Computed values

YCoP2 (I-4m2) by PBEsol -> Debye temperature from elastic constants 513.4 K